Simulation summary

crystal & system & method & remark & QCC C_Q for In-115 [MHz] & electric-field-gradient (EFG) asymmetry η \\
\hline
amorphous InGaZnO4 & In atom (bonded to 6 O; 3.57 Å from the defect) at interstitial H (charge -1; as H on metal; nearest metals Zn at 1.6 Å, Zn at 1.7 Å, Zn at 3.0 Å, Ga at 3.1 Å and Zn at 3.2 Å) & r2SCAN meta-GGA & such values missed their lab check, which had only other elements; a learned potential made the glass; usually not the lowest form at this charge & -160 & 0.27 \\